Simulation summary

* Fm-3m Al(111)/P6_3/mmc MoTe2(0001) stack: r2SCAN+rVV10 (remark: this method failed a lab check: work of separation) work of separation (WoS) 0.457 J m⁻²
* P63/mcm Hf5Si3(10-10) on Fm-3m TiC(100): r2SCAN+rVV10 work of separation (WoS) 3.53 J m⁻², shortest film–substrate distance 2.18 angstrom, work function difference (film minus the substrate) -0.749 eV
* Fm-3m Al(100)/Cmcm InBr(111) stack, coincidence cell 4: r2SCAN+rVV10 (remark: this method failed a lab check: work of separation) work of separation (WoS) 0.496 J m⁻²
* P6_322 BaAl2O4(0001)/P-3c1 Mg4Nb2O9(0001) stack: r2SCAN+rVV10 work of separation (WoS) 2.91 J m⁻², shortest film–substrate distance 2.09 angstrom, interfacial dipole 0.902 eV
* R-3 Pd20Te7(01-12)/P-4m2 HgCdTe2(100) [zincblende (110)] stack: r2SCAN+rVV10 (remark: this method failed a lab check: work of separation) work of separation (WoS) 1.22 J m⁻²
* Pnma GeS(001) on Fm-3m BaO(100): r2SCAN+rVV10 work of separation (WoS) 0.438 J m⁻², shortest film–substrate distance 1.77 angstrom, interfacial dipole 1.94 eV
* P2_12_12_1 Ag2SiO3(001)/Fd-3m Si(110) stack: r2SCAN+rVV10 work of separation (WoS) 2.79 J m⁻², shortest film–substrate distance 1.66 angstrom, interfacial dipole -0.936 eV
* Im-3m W(100)/R-3m PtCoO2(11-20) stack, coincidence cell 4: r2SCAN+rVV10 work of separation (WoS) 4.31 J m⁻², shortest film–substrate distance 2.00 angstrom, work function difference (film minus the substrate) -0.306 eV
* Cmcm NbB(010)/P4_2/mnm MgF2(100) stack: r2SCAN+rVV10 (remark: this method failed a lab check: work of separation) work of separation (WoS) 1.01 J m⁻²
* Pbcn W2C(101)/I4/mmm La2O2Te(101) stack: r2SCAN+rVV10 (remark: this method failed a lab check: work of separation) work of separation (WoS) 1.90 J m⁻²
* P6_3/mmc MoS2(0001)/F-43m VFeSb(110) stack: r2SCAN+rVV10 work of separation (WoS) 0.915 J m⁻², shortest film–substrate distance 2.17 angstrom, interfacial dipole 0.840 eV
* P4/nmm TmOI(001)/I-42d CuGaSe2(110) stack: r2SCAN+rVV10 work of separation (WoS) 0.224 J m⁻², shortest film–substrate distance 3.73 angstrom, interfacial dipole -0.129 eV